{"formula": "amorphous oxide of Ga and Zn in the atomic ratio 2:1", "case": "O atom (bonded to 3 Ga; 3.22 Å from the defect) at an O vacancy with one H 3.5 Å away (charge -1; as H on metal; the missing O was bonded to 2 Ga and 1 Zn; the metals nearest to the vacant site are Ga at 1.3 Å, Ga at 1.8 Å, Zn at 2.1 Å, Ga at 3.2 Å and Ga at 3.5 Å)", "xc": "r2SCAN meta-GGA", "remark": "such values missed their lab check; a learned potential made the glass; metals trap two of the electrons", "nuclear quadrupole coupling constant C_Q of ¹⁷O [MHz]": 5.22, "η (EFG)": 0.71}
{"formula": "amorphous oxide of In and Zn in the atomic ratio 1:5", "case": "O atom (bonded to 1 In and 3 Zn; to 2 In and 2 Zn without the defect; 3.94 Å from the defect) at interstitial H (charge -1; as H on metal; nearest metals Zn at 1.7 Å, In at 1.9 Å, In at 2.8 Å, Zn at 2.8 Å and Zn at 2.9 Å)", "xc": "HSE06 on r2SCAN geometries", "remark": "such values missed their lab check; a learned potential made the glass; usually not the lowest form at this charge", "nuclear quadrupole coupling constant C_Q of ¹⁷O [MHz]": -1.26}
{"formula": "amorphous oxide of In and Ga in the atomic ratio 2:1", "case": "O atom (bonded to 3 In and 1 Ga at 1.90 to 2.65 Å), quenched sample no. 8, free of defects", "xc": "LAK on r2SCAN geometries", "remark": "such values missed their lab check; a learned potential made the glass; the sign means little, as η is near 1", "nuclear quadrupole coupling constant C_Q of ¹⁷O [MHz]": 2.31}
{"formula": "amorphous oxide of Ga and Zn in the atomic ratio 1:5", "case": "O atom (bonded to 1 Ga and 3 Zn; 3.64 Å from the defect) at interstitial H (charge -1; as H on metal; nearest metals Zn at 1.6 Å, Zn at 1.6 Å, Zn at 2.8 Å, Zn at 2.9 Å and Zn at 3.2 Å)", "xc": "r2SCAN meta-GGA", "remark": "such values missed their lab check; a learned potential made the glass; usually not the lowest form at this charge; includes a lasting rearrangement of the glass", "nuclear quadrupole coupling constant C_Q of ¹⁷O [MHz]": 3.43, "η (EFG)": 0.70}